uncovered (111) face of rhodium, C atom (in C4H10NSi; bonded to 2 H, N and C; one of 2 alike) of reacted SiH3(NEt2) (split into C4H10NSi (on Rh) and 3 × H (on Rh)), coverage 1.01 per nm² by r2SCAN on r2SCAN+rVV10 geometries (remark: other products may be lower) -> Bader charge on C in the ground state 0.38 e, highest minus lowest initial-state C 1s core-level shift (CLS) among like atoms 0.11 eV
hydroxyl-covered hexagonal La2O3(0001) bearing 10.0 OH groups per square nanometer, Hf atom (in C7H11HfN; bonded to N and 5 C, and to 2 O of the surface) of the adsorbed product of the step O-H* + O-Hf(C5H5)(NMe2)2* → (O)2Hf(C5H5)(NMe2)* + HNMe2 (earlier: HfCp(NMe2)3 binds at O-H and loses NMe2 as HNMe2), coverage 0.83 per nm² by HSE06 ΔSCF on r2SCAN+rVV10 geometries (remark: not checked against measurements; one of several forms of this termination; the surface is metastable, as it has a lower form; the product may have lower forms; a little less sure, as it converged slowly; less sure for a transition metal in a compound) -> core-level shift (CLS) of Hf 4f7/2 referenced to Hf with 3 N and 5 C bonded neighbors in the isolated HfCp(NMe2)3 molecule -1.17 eV
reaction Al(CH3)2Cl* → Al(CH3)2* + Cl* on Al-terminated θ-CuAl2(001) precovered with 1.1 iPr-amd per nm², 1.83 nm² cell, iPr-amd: N,N'-diisopropylacetamidinate by r2SCAN+rVV10//rev-vdW-DF2 (remark: the same calculation in rev-vdW-DF2 missed its lab check on clean surfaces' barriers; the clean surface's cell may differ in width) -> transition-state energy relative to that on the clean surface, both referenced to the gas phase -0.17 eV
IrAl(110)/w-AlN(0001)/IrAl(110) heterostructure under short-circuit boundary conditions, 8 cation planes thick, CsCl-type IrAl strained to fit the film, abrupt single-domain model, polarized from bottom to top, with one N vacancy in the outermost layer at the top interface, one per 83 Å², neutral cell by r2SCAN+rVV10 (remark: not checked against measurements; the electrode is strained by up to 5.8%) -> distance from the removed atom's site to the nearest nitrogen after ionic relaxation 2.95 angstrom, distance from the removed atom's site to the nearest iridium after ionic relaxation 2.79 angstrom, distance from the removed atom's site to the nearest aluminum after ionic relaxation 1.68 angstrom
C (space group Fd-3m), Ag on C's site, charge +1, spin 1, about C3v symmetry, nucleus: Ag with 12 C at 1.89 to 2.59 Å, part of the defect, 1.89 Å from the atom with the most spin by HSE06 -> ∫(ρ↑ − ρ↓) dV over the atom's Voronoi cell 0.304 electrons, s-orbital spin population in the atom's PAW sphere -0.005 electrons, PAW-sphere p spin population of the atom 0.111 electrons, d-orbital spin population in the atom's PAW sphere 0.140 electrons, f-electron spin density integrated over the atomic PAW sphere 0.004 electrons
MgO, Na-on-Mg substitution adjacent to the H interstitial, charge -1, spin 1/2, about C3v symmetry, nucleus: Na with 1 H at 1.84 Å and 6 O at 2.18 to 2.30 Å, part of the defect, 1.84 Å from the atom with the most spin by PBEsol on HSE06 geometries (remark: this charge is never the stable one) -> C_Q(²³Na) -0.89 MHz, ∫(ρ↑ − ρ↓) dV over the atom's Voronoi cell 0.003 electrons
one additional S atom incorporated in an amorphous MoN matrix, in one cell, at the most stable site, with nearby atoms Mo 2.39, Mo 2.44, Mo 2.52, Mo 2.54, Mo 2.60, N 2.73, Mo 2.77, Mo 2.90 Å away by r2SCAN (remark: a most stable site has a host atom moved to another place, and a lower one may have been missed; a learned potential made the glass) -> frequency of the lowest of three localized S vibrations with the host held fixed 212 cm⁻¹, second-highest of the three vibrational frequencies of S in the frozen host 327 cm⁻¹, vibrational frequency ν_max of S (highest of 3 modes, fixed host) 373 cm⁻¹
B on Si's site with added H near the interface of SiO2 on Si(001) (model 2), 8.0 Å into the Si from interface 1 by HSE06 (remark: one site in one model; this method missed its lab check) -> Fermi contact coupling of 29Si at the atom carrying the most spin, charge state -1 -115.5 MHz
monoclinic HfO2 (space group P21/c), Ba on Hf's site next to Sn on Hf's site, charge -1, spin 1/2, about C1 symmetry, nucleus: Hf with 8 O at 2.05 to 2.85 Å, 2.14 Å from the atom with the most spin by PBEsol on HSE06 geometries (remark: the isotropic part lacks core polarization) -> ¹⁷⁷Hf isotropic hyperfine parameter a_iso -9.01 MHz, axial part (A∥ − A_iso)/2 of the ¹⁷⁷Hf hyperfine tensor -0.41 MHz
SH/H-terminated Ge(100)-(2×1) (one of each per dimer, all SH on the same side of the dimer row), band of the rock of CH3 bonded to Si (mixed with the antisymmetric Si-C stretch of CH3 bonded to Si; the 3rd highest in wavenumber of 3 such; 3 modes per cell) at the reacting site after the step S-H* + SiMe3(NMe2) → S-SiMe3* + HNMe2, 1.3 nm² cell by r2SCAN+rVV10 (remark: the product may have lower forms) -> intensity-weighted band center in the harmonic approximation 688 cm⁻¹, harmonic frequency ω of the deuterated analog (D for H) 531 cm⁻¹
(Mg, Nb) co-doped monoclinic HfO2 (P21/c) with 3.12% Mg and 6.25% Nb on the cation sites, stress-free, one quasi-random Hf29Nb2MgO64 cell by r2SCAN+rVV10 (remark: not checked against measurements) -> theoretical energy gap (counting any defect levels) 3.43 eV
IrO2 (space group P42/mnm), In migration by the vacancy mechanism, on Ir's site, paired with a vacancy of Ir by RPBE on r2SCAN geometries (remark: not checked against measurements) -> E_b(solute–vacancy), with E_b > 0 for attraction 0.02 eV
amorphous GaZnO_x (Ga/Zn = 5/1), O atom (neighbours Ga at 1.80 Å (which has 3 O), Ga at 1.90 Å (4 O), Ga at 1.92 Å (5 O); 2.82 Å from the defect) at an O vacancy holding one H (charge +1; as H on metal; the missing O was bonded to 3 Ga; nearest metals Ga at 1.7 Å, Ga at 1.8 Å, Ga at 2.6 Å, Ga at 3.3 Å and Ga at 3.4 Å) by r2SCAN ΔSCF (remark: not checked against measurements; a learned potential made the glass; includes a lasting rearrangement of the glass; without the cell's charged background, about 0.2 eV higher per unit of positive charge) -> O 1s core-level shift (CLS) from the mean O binding energy in the pristine film 0.59 eV
melt-quenched amorphous InGaZnO4 (quench rate 3 K/ps), O atom (bonded to 1 In, 1 Ga and 1 Zn; 2.50 Å from the defect) at an O vacancy (charge +2; the missing O was bonded to 1 In, 1 Ga and 1 Zn; nearest metals In at 2.1 Å, Ga at 2.4 Å, Zn at 2.7 Å, Ga at 3.6 Å and Ga at 3.7 Å) by r2SCAN (remark: not checked against measurements; a learned potential made the glass; includes a lasting rearrangement of the glass; without the cell's charged background, about 0.2 eV higher per unit of positive charge; with the core hole its sign may differ) -> O 1s BE shift (initial state only) vs. mean O BE of the defect-free film 0.32 eV, O 1s binding energy shift in the initial-state approximation, relative to the same atom without the defect 0.41 eV
the reaction SiH2Cl2* → SiHCl2* + H* on Si-terminated tetragonal WSi2(112) precovered with 8.0 Cl per nm², 1.24 nm² cell by harmonic transition-state theory on rev-vdW-DF2 (remark: this method missed its lab check on clean surfaces' barriers; the layer has a lower arrangement that the search missed; the surface itself rearranges; counts from the reactant's rearranged layer; the top may be too high, as its layer is in a higher form than the reactant's; may include a further rebuilding of the surface) -> common logarithm of the reaction probability per surface collision from the gas phase at 300 °C, layer blocking not included -20.1
Ti2AlC (space group P6_3/mmc), vacancy-assisted Hf migration, on Al's site, paired with a vacancy of Al by r2SCAN (remark: not checked against measurements) -> E_b(solute–vacancy), with E_b > 0 for attraction 0.01 eV